DFT results

r2SCAN+rVV10 shifted to the HSE06 gap run on KDy2Cl7 [P21/c] finished: refractive index in the long-wavelength limit = 1.77, ε_inf = 3.13, n at 589 nm = 1.80, long-wavelength birefringence = 0.030, birefringence at 589 nm = 0.033, ν_d = 42
r2SCAN+rVV10 shifted to the HSE06 gap run on cesium lithium plutonium bromide CsLi₂PuBr₆ [R3] finished: refractive index in the long-wavelength limit = 1.76, ε_inf = 3.08, n at 589 nm = 1.78, long-wavelength birefringence = 0.010, birefringence at 589 nm = 0.011, ν_d = 41
r2SCAN+rVV10 shifted to the HSE06 gap run on Tl5AsS4Cl2 [Amm2] finished: refractive index in the long-wavelength limit = 2.52, ε_inf = 6.35, n at 589 nm = 2.89, long-wavelength birefringence = 0.227, birefringence at 589 nm = 0.671, absorption threshold for vertical transitions at α = 1 μm⁻¹ = 2.14 eV
r2SCAN+rVV10 shifted to the HSE06 gap run on yttrium silver tin telluride YAgSnTe₃ [P2₁/m] finished: refractive index in the long-wavelength limit = 3.58, ε_inf = 12.8, n at 589 nm = 5.29, long-wavelength birefringence = 0.342, birefringence at 589 nm = 1.102, absorption threshold for vertical transitions at α = 1 μm⁻¹ = 1.93 eV
r2SCAN+rVV10 shifted to the HSE06 gap run on KTlSe [P21/m] finished: refractive index in the long-wavelength limit = 2.46, ε_inf = 6.07, n at 589 nm = 2.82, long-wavelength birefringence = 0.044, birefringence at 589 nm = 0.233, absorption threshold for vertical transitions at α = 1 μm⁻¹ = 2.24 eV
r2SCAN shifted to the HSE06 gap run on sodium iron selenide NaFeSe₂ [C2/c] finished: refractive index in the long-wavelength limit = 2.55, ε_inf = 6.50, n at 589 nm = 3.09, long-wavelength birefringence = 0.336, birefringence at 589 nm = 0.487, absorption threshold for vertical transitions at α = 1 μm⁻¹ = 2.30 eV
r2SCAN+rVV10 shifted to the HSE06 gap run on mercury palladium bromide HgPdBr₆ [C2/m] finished: refractive index in the long-wavelength limit = 3.00, ε_inf = 8.99, n at 589 nm = 3.07, long-wavelength birefringence = 0.349, birefringence at 589 nm = 2.067, absorption threshold for vertical transitions at α = 1 μm⁻¹ = 1.48 eV
r2SCAN shifted to the HSE06 gap + SOC run on CsRb2Pb2F7 [C2/m] finished: refractive index in the long-wavelength limit = 1.63, ε_inf = 2.66, n at 589 nm = 1.67, long-wavelength birefringence = 0.006, birefringence at 589 nm = 0.006, ν_d = 24
r2SCAN+rVV10 shifted to the HSE06 gap run on CsGaAsH [P3m1] finished: refractive index in the long-wavelength limit = 2.64, ε_inf = 6.99, n at 589 nm = 3.12, long-wavelength birefringence = 0.431, birefringence at 589 nm = 0.829, absorption threshold for vertical transitions at α = 1 μm⁻¹ = 1.75 eV
r2SCAN+rVV10 shifted to the HSE06 gap run on C5H5NO4S [P212121] finished: refractive index in the long-wavelength limit = 1.76, ε_inf = 3.10, n at 589 nm = 1.80, long-wavelength birefringence = 0.306, birefringence at 589 nm = 0.342, ν_d = 29
r2SCAN shifted to the HSE06 gap run on K₂Ru(SO₄)₂·6H₂O [P2₁/c] finished: refractive index in the long-wavelength limit = 1.54, ε_inf = 2.38, n at 589 nm = 1.55, long-wavelength birefringence = 0.013, birefringence at 589 nm = 0.013, ν_d = 78
r2SCAN+U shifted to the HSE06 gap run on Mo5O12F3 [P1] finished: refractive index in the long-wavelength limit = 3.61, ε_inf = 13.0, n at 589 nm = 1.97, long-wavelength birefringence = 1.435, birefringence at 589 nm = 0.945, absorption threshold for vertical transitions at α = 1 μm⁻¹ = 0.59 eV
r2SCAN shifted to the HSE06 gap run on CaMg2ZnF8 [Cmmm] finished: refractive index in the long-wavelength limit = 1.41, ε_inf = 1.99, n at 589 nm = 1.42, long-wavelength birefringence = 0.017, birefringence at 589 nm = 0.018, ν_d = 110
r2SCAN+rVV10 shifted to the HSE06 gap run on Ag₃At₂Cl [Imm2] finished: refractive index in the long-wavelength limit = 2.48, ε_inf = 6.15, n at 589 nm = 2.76, long-wavelength birefringence = 0.125, birefringence at 589 nm = 0.167, absorption threshold for vertical transitions at α = 1 μm⁻¹ = 1.89 eV
r2SCAN shifted to the HSE06 gap run on Y₄O₄Te₃ [Amm2] finished: refractive index in the long-wavelength limit = 3.28, ε_inf = 10.8, long-wavelength birefringence = 2.025, birefringence at 589 nm = 0.667, absorption threshold for vertical transitions at α = 1 μm⁻¹ = 1.61 eV, calculated absorption onset energy minus bandgap = 0.54 eV
r2SCAN+rVV10 shifted to the HSE06 gap run on ordered CaTe₀.₈S₀.₂ [Immm] finished: refractive index in the long-wavelength limit = 2.39, ε_inf = 5.73, n at 589 nm = 2.56, long-wavelength birefringence = 0.009, birefringence at 589 nm = 0.012, absorption threshold for vertical transitions at α = 1 μm⁻¹ = 3.25 eV
r2SCAN shifted to the HSE06 gap run on Cs2TiO2S [Cmcm] finished: refractive index in the long-wavelength limit = 2.00, ε_inf = 4.01, n at 589 nm = 2.07, long-wavelength birefringence = 0.113, birefringence at 589 nm = 0.150, ν_d = 21
r2SCAN shifted to the HSE06 gap run on Li₂B₂Se₅ [C2/c] finished: refractive index in the long-wavelength limit = 2.54, ε_inf = 6.46, n at 589 nm = 2.73, long-wavelength birefringence = 0.280, birefringence at 589 nm = 0.408, absorption threshold for vertical transitions at α = 1 μm⁻¹ = 2.81 eV
r2SCAN shifted to the HSE06 gap run on strontium promethium silver sulfide SrPmAgS₃ [P2₁/m] finished: refractive index in the long-wavelength limit = 2.38, ε_inf = 5.68, n at 589 nm = 2.54, long-wavelength birefringence = 0.038, birefringence at 589 nm = 0.048, absorption threshold for vertical transitions at α = 1 μm⁻¹ = 2.72 eV
r2SCAN+rVV10 shifted to the HSE06 gap run on ordered Cd₀.₅Zn₀.₅Se [P4̄m2] finished: refractive index in the long-wavelength limit = 2.49, ε_inf = 6.18, n at 589 nm = 2.76, long-wavelength birefringence = 0.013, birefringence at 589 nm = 0.053, absorption threshold for vertical transitions at α = 1 μm⁻¹ = 1.89 eV
r2SCAN shifted to the HSE06 gap run on ordered AgAlSe₁.₅S₀.₅ [C2] finished: refractive index in the long-wavelength limit = 2.39, ε_inf = 5.71, n at 589 nm = 2.53, long-wavelength birefringence = 0.067, birefringence at 589 nm = 0.067, absorption threshold for vertical transitions at α = 1 μm⁻¹ = 2.69 eV
r2SCAN+rVV10 shifted to the HSE06 gap run on C₄H₆Cl₄N₂Te [P1̄] finished: refractive index in the long-wavelength limit = 1.84, ε_inf = 3.39, n at 589 nm = 1.89, long-wavelength birefringence = 0.097, birefringence at 589 nm = 0.125, ν_d = 22
r2SCAN+rVV10 shifted to the HSE06 gap run on cubic cesium strontium chloride finished: refractive index in the long-wavelength limit = 1.61, ε_inf = 2.59, n at 589 nm = 1.63, ν_d = 47, absorption threshold for vertical transitions at α = 1 μm⁻¹ = 6.62 eV, calculated absorption onset energy minus bandgap = 0.21 eV
r2SCAN+rVV10 shifted to the HSE06 gap run on CuSbF5 [C2/c] finished: refractive index in the long-wavelength limit = 1.62, ε_inf = 2.62, n at 589 nm = 1.64, long-wavelength birefringence = 0.135, birefringence at 589 nm = 0.152, ν_d = 41
r2SCAN shifted to the HSE06 gap run on Li3CrU2S6 [P-1] finished: refractive index in the long-wavelength limit = 3.23, ε_inf = 10.5, n at 589 nm = 2.14, long-wavelength birefringence = 1.398, birefringence at 589 nm = 0.829, absorption threshold for vertical transitions at α = 1 μm⁻¹ = 0.91 eV
r2SCAN+rVV10 shifted to the HSE06 gap run on gypsum (CaSO₄·2H₂O) finished: refractive index in the long-wavelength limit = 1.56, ε_inf = 2.42, n at 589 nm = 1.57, long-wavelength birefringence = 0.012, birefringence at 589 nm = 0.011, ν_d = 84; vs lab value: refractive index 1.521 (at 589 nm), size of the birefringence 0.01 (gypsum, at 589 nm)
r2SCAN+rVV10 shifted to the HSE06 gap run on Na₄PbGe₂Te₆ [C2] finished: refractive index in the long-wavelength limit = 2.82, ε_inf = 7.93, n at 589 nm = 3.46, long-wavelength birefringence = 0.207, birefringence at 589 nm = 0.360, absorption threshold for vertical transitions at α = 1 μm⁻¹ = 1.86 eV
r2SCAN shifted to the HSE06 gap run on barium calcium manganese sulfide BaCaMnS₃ [Pnma] finished: refractive index in the long-wavelength limit = 2.26, ε_inf = 5.09, n at 589 nm = 2.37, long-wavelength birefringence = 0.010, birefringence at 589 nm = 0.020, absorption threshold for vertical transitions at α = 1 μm⁻¹ = 3.19 eV
r2SCAN+U shifted to the HSE06 gap run on AcGeMoO₆ [P312] finished: refractive index in the long-wavelength limit = 2.11, ε_inf = 4.44, n at 589 nm = 2.22, long-wavelength birefringence = 0.061, birefringence at 589 nm = 0.129, absorption threshold for vertical transitions at α = 1 μm⁻¹ = 2.25 eV
r2SCAN+rVV10 shifted to the HSE06 gap run on barium magnesium mercury chloride BaMgHgCl₆ [P312] finished: refractive index in the long-wavelength limit = 1.77, ε_inf = 3.12, n at 589 nm = 1.80, long-wavelength birefringence = 0.020, birefringence at 589 nm = 0.023, ν_d = 32
r2SCAN+rVV10 shifted to the HSE06 gap run on rubidium neptunium sulfide Rb₅NpS₆ [C2/m] finished: refractive index in the long-wavelength limit = 2.15, ε_inf = 4.63, n at 589 nm = 2.60, long-wavelength birefringence = 0.018, birefringence at 589 nm = 0.046, absorption threshold for vertical transitions at α = 1 μm⁻¹ = 2.30 eV
r2SCAN+rVV10 shifted to the HSE06 gap run on C₂₄H₃₆N₂O₆ [P1̄] finished: refractive index in the long-wavelength limit = 1.76, ε_inf = 3.11, n at 589 nm = 1.82, long-wavelength birefringence = 0.410, birefringence at 589 nm = 0.508, ν_d = 15